Simulation summary

- melt-quenched amorphous Si-Al-O-N (cation ratio Si:Al = 95:5, N/(N+O) = 0.06): a learned potential ρ 2.301 g/cc, number density (ρN) 69.14 atoms/nm³, cation coordination number (average) 3.995
- melt-quenched amorphous hafnium titanium oxide (Ti/(Hf+Ti) = 0.32): r2SCAN+rVV10 (remark: a learned potential made the glass) ρ 7.771 g/cc, E-modulus 140 GPa, avg. CN of cations 6.18, avg. bond length 2.061 Å, E_form -3.59 eV atom⁻¹
- melt-quenched amorphous Si-Al-O-N (cation ratio Si:Al = 78:22, N/(N+O) = 0.51): r2SCAN with HSE06's shift (remark: a learned potential made the glass) theoretical Eg (Tauc) 5.24 eV, optical constant n at 633 nm 1.815
- melt-quenched amorphous Ta₀.₆₃Ti₀.₃₁Al₀.₀₆Ox: r2SCAN meta-GGA (remark: a learned potential made the glass) zero-frequency dielectric constant 20.3
- melt-quenched amorphous Ge–As–Te–Se (24 at.% Ge, 10 at.% As, 42 at.% Te and 24 at.% Se): r2SCAN+rVV10 (remark: a learned potential made the glass) ρ 4.945 g/cc, E-modulus 18.4 GPa, mean number of nearest neighbours 2.61, avg. bond length 2.557 Å, E_form -0.0161 eV atom⁻¹
- melt-quenched amorphous Ge–Sb–Te (8 at.% Ge, 39 at.% Sb and 53 at.% Te): r2SCAN with HSE06's shift (remark: a learned potential made the glass; this method failed a lab check: Tauc gap, between like materials) theoretical Eg (Tauc) 0.576 eV
- melt-quenched amorphous Sn–Ge–Si–Te (12 at.% Sn, 29 at.% Ge, 9 at.% Si and 50 at.% Te): r2SCAN+rVV10 (remark: a learned potential made the glass) ρ 5.355 g/cc, E-modulus 27.1 GPa, mean number of nearest neighbours 3.03, avg. bond length 2.720 Å, E_form 0.00844 eV atom⁻¹
- melt-quenched amorphous Si₀.₆₈Ca₀.₂₅Zn₀.₀₇Ox: r2SCAN meta-GGA (remark: a learned potential made the glass) zero-frequency dielectric constant 6.26